Computed values

- rhombohedral LaOF, (0001) face, thickness t = 13.4 Å: r²SCAN+rVV10 electron affinity 1.4 eV